Computed values

In4Ga3P7 in Cm, neutral Ga vacancy (site 2 of 3), 42-atom cell, from the pure elements
functional: SOGGA11
remark: doubtful: it includes the strain energy of another functional's geometry
formation energy E_f: 4.11 eV

HfRhGe in P31m, neutral Ge vacancy (next to 3 Hf and 6 Rh), 27-atom cell, from the pure elements
functional: r2SCAN meta-GGA
formation energy E_f: 1.65 eV

Al11Co in P-3m1, #164, Al_Co^{×}, 48-atom supercell, Co-rich conditions
functional: DFT (PBEsol)
formation energy E_f: 0.89 eV

In2Al6P5As3 in P3m1, neutral In vacancy (next to 4 P), 64-atom cell, from the pure elements
functional: DFT (PBEsol)
remark: doubtful
formation energy E_f: 3.60 eV

Au12Pd3V in P4/mmm, #123, Pd_Au^{×} (site 2 of 5), supercell size: 32 atoms, reference: pure elements
functional: r2SCAN+D3(BJ)
remark: doubtful: it includes the strain energy of another functional's geometry
formation energy E_f: -0.13 eV

AsGa6P4Sb in C222, #21, P_Ga^{×} (next to 4 P), supercell size: 48 atoms, reference: pure elements
functional: HSE06 hybrid DFT
formation energy E_f: 3.22 eV

Cd2Hg4Se3Te3 in Cm, neutral Hg vacancy (next to 1 Se and 3 Te), 36-atom cell, from the pure elements
functional: r2SCAN meta-GGA
formation energy E_f: 1.83 eV

Cu3La3Pd in Imm2, #44, Va_Cu^{×} (next to 2 Cu), supercell size: 35 atoms, reference: pure elements
functional: vdW-DF3-opt2
remark: doubtful: it includes the strain energy of another functional's geometry
formation energy E_f: 0.98 eV

AsC2Hf4In in P-6m2, #187, C_As^{×}, supercell size: 32 atoms, reference: pure elements
functional: PET-OMAD-S (machine-learned potential)
formation energy E_f: 2.74 eV

ordered MoSe1.5Te0.5 in R3m, #160, Va_Te^{×}, supercell size: 24 atoms, reference: pure elements
functional: HSE06 hybrid DFT
remark: doubtful: it includes the strain energy of another functional's geometry
formation energy E_f: 2.32 eV

AlGaNiO4 in Imma, #74, Va_O^{×} (next to 1 Al, 1 Ga and 2 Ni), supercell size: 28 atoms, reference: pure elements
functional: HSE06 hybrid DFT
remark: not the ground state; doubtful: it includes the strain energy of another functional's geometry
formation energy E_f: 4.77 eV

MgSc2Ge2 in P4/mbm, neutral C interstitial, 30-atom cell, from the pure elements
functional: r2SCAN meta-GGA
formation energy E_f: 0.10 eV

Cs3H5Mn in I4/mcm, #140, Li_i^{×}, supercell size: 36 atoms, reference: pure elements
functional: WC
remark: doubtful: it includes the strain energy of another functional's geometry
formation energy E_f: 0.16 eV

Ti6ZnBi in Pm-3, neutral Bi-on-Zn antisite, 32-atom cell, from the pure elements
functional: r2SCAN+SOC
formation energy E_f: -0.07 eV

Fe3RuTa2 in P6_3/mmc, #194, Ru_Fe^{×}, supercell size: 36 atoms, reference: pure elements
functional: HSE06 hybrid DFT
remark: doubtful: it includes the strain energy of another functional's geometry
formation energy E_f: -0.24 eV

NbSnTi2 in Ama2, #40, Va_Ti^{×} (site 1 of 2), supercell size: 32 atoms, reference: pure elements
functional: r2SCAN+SOC
remark: doubtful: it includes the strain energy of another functional's geometry
formation energy E_f: 1.81 eV